Calculated properties

the reaction 9 Cu(P(CH3)3)(acac)(g) + 13 Al(CH3)3(g) → Cu9Al4(s) + 9 Al(acac)(CH3)2(g) + 9 P(CH3)3(g) + 21 CH3(g), acac: acetylacetonate | rev-vdW-DF2 (remark: this method missed its lab check, putting depositions too far uphill) | electronic energy change of the reaction, ΔE: 13.90 eV | free energy change of the reaction at 200 °C, 1 bar of each gas: 2.53 eV | free energy change of the reaction at 300 °C, 1 bar of each gas: 0.57 eV | free energy change of the reaction at 400 °C, 1 bar of each gas: -1.36 eV
gaseous CrOBr2, name: dibromooxochromium | binary-encounter-Bethe (BEB) theory on G0W0 levels//ωB97X-D3(BJ) (remark: not checked against measurements) | total ionisation cross section σ_ion for 100 eV electrons: 12.4 Å² | total ionisation cross section σ_ion for 200 eV electrons: 9.92 Å² | total ionisation cross section σ_ion for 500 eV electrons: 5.91 Å² | total ionisation cross section σ_ion for 1000 eV electrons: 3.61 Å²
3H-decorated Si vacancy near the Si₄O₅N₂/Si(001) interface, 1.0 Å from interface 1 on the Si side | HSE (remark: one site in one model; shallow levels aren't counted) | energetically favored charge state with EF at the VBM of silicon: 1 e | defect charge state with the Fermi level at the Si conduction band edge: -1 e
AlPt (space group P2₁3), freestanding 1.22-nm-thick (100)-oriented thin film, film of 10 atomic layers, two mixed Al/Pt surfaces cut 0.92 Å above the underlying Al/Pt layer, top surface covered with an ordered fluorine adlayer of 4.2 atoms nm⁻² | PBEsol on rescaled r2SCAN geometries (remark: not checked against measurements) | fluorine adsorption energy ΔE_ads per adatom (referenced to ½ F₂, negative if favorable, without zero-point correction): -3.87 eV
single Cd atom on freestanding 1T-PtS₂ monolayer with one S vacancy in the top S layer | rev-vdW-DF2 on r2SCAN+rVV10 geometries (remark: not checked against measurements; assumes that the spin changes freely) | penetration barrier from above, relative to the landing site: 1.93 eV | through-sheet diffusion barrier from below, starting at the landing site: 1.54 eV
a-InGaZnO (In:Ga:Zn = 1:4:1), O atom (bonded to 3 Ga and 1 Zn; 2.84 Å from the defect) at an O vacancy holding one H (charge +1; as H on metal; the missing O was bonded to 2 Ga; nearest metals Ga at 1.8 Å, Ga at 2.4 Å, Zn at 2.7 Å, Ga at 2.9 Å and Zn at 3.0 Å) | LAK on r2SCAN geometries (remark: such values missed their lab check; a learned potential made the glass) | ¹⁷O quadrupolar coupling constant C_Q: 2.29 MHz
theta-Al₂O₃, N_O–Hᵢ, charge +1, spin 1/2, on the O site with 3 Al at a mean 1.79 Å, about C1 symmetry, nucleus: O with 3 Al at 1.75 to 1.89 Å, 2.6 Å from the atom with the most spin | PBEsol on HSE06 geometries (remark: this charge is never the stable one) | ¹⁷O Fermi contact term: -18.8 MHz | anisotropic ¹⁷O hyperfine coupling constant b (A∥ = a + 2b): -13.0 MHz | ¹⁷O quadrupole coupling constant: 2.54 MHz | site spin magnetisation (Voronoi-cell integration): 0.079 electrons
cleavage of the B–O bond in the borosilicate glass model cluster B(OH)₂-OSi(OH)₃ by aqueous HF, 1 M etchant, 2 more waters treated explicitly, associative channel | ωB97M-V/C-PCM//B3LYP-D4 (remark: this method missed its lab check) | Δ‡G at 25 °C (greatest increase from the reactants or any preceding local minimum): 62.4 kJ/mol | log10 of the Eyring rate constant per bond (s⁻¹) at 25 °C and 1 M etchant: 1.9